How well do first-principles methods describe defect stannite HgIn2Te4?

C33. Calculations give 38.2 GPa with r²SCANh, 35.4 GPa with LAK, 46.97 GPa with WC, 25.5 GPa with revPBE, 44.4 GPa with DFT (LDA), 39.2 GPa with PBE+D3, 34.8 GPa with hybrid DFT (HSE06), 30.1 GPa with DFT-PBE, 35.9 GPa with optB88-vdW, 35.8 GPa with PBE0, 40.7 GPa with r²SCAN+rVV10, 36.56 GPa with DFT (r2SCAN), 37.6 GPa with optB86b-vdW and 38.3 GPa with DFT-PBEsol. Experiment gives 44.7 GPa (defect stannite, single crystal, ultrasonic pulse superposition).

Bulk modulus. Calculations give 30 GPa with r²SCAN+rVV10, 26.4 GPa with PBEsol, Reuss's bound at 300 K, on the crystal relaxed again in that, 21.7 GPa with DFT-PBE, 21.2 GPa with B3LYP, 28.2 GPa with rVV10, 32.6 GPa with DFT (LDA), 16.9 GPa with RPBE, 34.1 GPa with HSE06+D3, 24.7 GPa with hybrid DFT (HSE06), 22.8 GPa with AM05, 24.4 GPa with MS2, 28.03 GPa with DFT-PBEsol, 26.7 GPa with DFT (r2SCAN) and 31.5 GPa with revPBE+D3. Measurements give 29.9 GPa (defect stannite, single crystal, 77 K, ultrasonic).